H_O (one H on an O site) in amorphous In-Ga-Zn oxide with In:Ga:Zn = 1:3:2, average over sites
functional: HISS
remark: a learned potential made the glass; not checked against measurements
lowest elementary-step barrier for H leaving a metal to become a hydroxyl, charge +1: 1.49 eV
lowest Em for one H jump from metal to metal, charge +1: 1.87 eV

formation of the neutral complex [Cd(HPO4)(H2O)5] from [Cd(H2O)7]²⁺ and HPO4²⁻ with release of 2 H2O in aqueous solution, ligand, in any protonation state: phosphate
functional: r2SCAN-D4/SMD//B3LYP-D4 with no outer waters
remark: the same calculation in ωB97M-V/SMD missed its lab check; the method's mean absolute error on like measurements is 8.8 log units
common logarithm of the equilibrium binding constant at 25 °C: 11.7

overlayer of NH2 on the Si-terminated hexagonal MoSi2(10-11) surface, simulation cell of 1.07 nm² in the surface plane
functional: r2SCAN+rVV10//rev-vdW-DF2
remark: not checked against measurements; the surface itself rearranges; lies above a mixture of thinner and denser layers in rev-vdW-DF2
integral formation energy per adsorbate at 5.6 nm⁻², NH3(g)/H2(g) references: -0.94 eV

low-density amorphous InGaZnO4 (4.75 g/cm³), Ga atom (bonded to 4 O; 2.45 Å from the defect) at interstitial H (charge +1; as a hydroxyl; nearest metals Ga at 2.4 Å, In at 2.7 Å, Ga at 3.3 Å, Zn at 3.5 Å and Ga at 3.7 Å)
functional: HSE06 on r2SCAN geometries
remark: such values missed their lab check; a learned potential made the glass
quadrupole interaction constant C_Q of the ⁷¹Ga nucleus: 11.2 MHz

B20 CoSi in P213, r2SCAN structure
functional: r2SCAN + Boltzmann transport with a constant mean free path
remark: this method missed its lab check; may not be converged; the bands' parts of the mean Hall coefficient nearly cancel, so unequal scattering could change even its sign
low-field Hall coefficient R0 at T = 295 K: -17.3 ×10⁻¹⁰ m³/C

gas-phase dissociative electron attachment e⁻ + AlMe3(NMe3) → AlMe3⁻ + NMe3
functional: ωB97M-V//ωB97X-D3(BJ)
remark: not checked against measurements
thermochemical threshold at 0 K: 1.37 eV

the reaction SiH4* → SiH3* + H* on Ni-terminated δ-Ni2Si(100) (axes b < a < c) precovered with 1.9 (EtCp) per nm², 1.57 nm² cell
functional: RPBE//rev-vdW-DF2
remark: the top lies below the separated reactants or products
reverse activation barrier from the separately adsorbed products: -0.36 eV
transition-state level on the energy profile, with the gas-phase reactant as zero: -0.48 eV

aqueous cleavage of the Si-O bond of Si(OH)2-O in the ring Si(OH)2O(Si(OH)2O) (a cluster model of strained SiO2) by water (helped by H3PO4), explicit solvation by 3 further H2O, 1 mol dm⁻³ etchant, by an associative mechanism
functional: PBE0-D3(BJ)/SMD//B3LYP-D4
remark: this method missed its lab check
Gibbs free energy of the reactant complex relative to the separated reactants at 25 °C: 13.3 kJ mol⁻¹
ΔG‡(TS1) vs. separated reactants (Si–O formation, 25 °C): 23.9 kJ mol⁻¹
Gibbs free energy at 25 °C of adduct intermediate Int1 referenced to the infinitely separated reactants: 5.6 kJ mol⁻¹
ΔG(separated reactants → adduct Int2) at 25 °C: 15.3 kJ mol⁻¹
Gibbs free energy of the product complex relative to the separated reactants at 25 °C: -71.8 kJ mol⁻¹